First-principles data

Crystal, Symmetry, System, Method, Remark, Formation energy from the elements [eV/atom]
Mg3BrCl5, -, freestanding sheet, PET-MAD-S 1.6 (machine-learned potential), -, -2.1
ordered In1.5Ga0.5O3, R32, -, PBEsol, -, -1.7
NbTaPdS6, Cm, -, r2SCAN+rVV10, doubtful: it includes the strain energy of another functional's geometry, -1.0
Ti2NbCN2, Imm2, -, PBEsol, -, -1.5
ordered Al0.75Ga0.25F3, Im-3m, -, PBEsol, -, -3.3
AuLa, Pm-3m, -, PET-MAD-S 1.6 (machine-learned potential), -, -0.8
GaTiCl6, R3, "freestanding sheet, 1 layer", MACE-MPA-0 (machine-learned potential), doubtful: it includes the strain energy of another functional's geometry, -1.5
ordered Sn0.5Ge0.25Si1.25C, Pm, -, PBE, -, 0.6